* dissociative electron ionisation of an isolated HfCl3Br molecule giving neutral HfCl3, Br⁺ and 2 outgoing electrons: ωB97M-V//ωB97X-D3(BJ) (remark: not checked against measurements) thermodynamic threshold energy at 0 K 16.16 eV
* the gas-phase dissociative electron attachment e⁻ + c-C4H6F2 → C4H5F2⁻ (SMILES FC1(F)[CH]CC1) + H, parent molecule: 1,1-difluorocyclobutane: r2SCAN-D4//ωB97X-D3(BJ) (remark: not checked against measurements) thermodynamic threshold energy at 0 K 3.12 eV
* gas-phase reaction e + RhH → Rh⁺ + H + 2e: B2GP-PLYP-D3(BJ)//ωB97X-D3(BJ) (remark: not checked against measurements; an atom's spin-orbit lowering may be too small) thermodynamic threshold energy at 0 K 10.16 eV
* gas-phase dissociative electron attachment e⁻ + InCl3(NCMe) → InCl2(NCMe)⁻ (as loosely held pieces) + Cl, NCMe: acetonitrile: r2SCAN-D4//ωB97X-D3(BJ) (remark: not checked against measurements) thermodynamic threshold energy at 0 K 0.81 eV
* electron-impact dissociative attachment of NbOCl3 gas forming NbOCl2 and Cl⁻: ωB97M-V//ωB97X-D3(BJ) (remark: not checked against measurements) thermodynamic threshold energy at 0 K 0.81 eV
* WO⁺ + F + 2e⁻ channel in electron ionization of gaseous WOF: CCSD(T)//ωB97X-D3(BJ) (remark: not checked against measurements) thermodynamic threshold energy at 0 K 13.69 eV
* gas-phase dissociative electron attachment e⁻ + Te(SiMe3)2 → Te(SiMe3) + SiMe3⁻: ωB97M-V//ωB97X-D3(BJ) (remark: not checked against measurements) thermodynamic threshold energy at 0 K 2.06 eV
* ionizing electron–MnH(CO)5 collision in the gas phase that yields the MnH(CO)4 cation, a neutral CO fragment and 2 free electrons: B2GP-PLYP-D3(BJ)//ωB97X-D3(BJ) (remark: not checked against measurements; a ground state's spin is unsure) thermodynamic threshold energy at 0 K 11.38 eV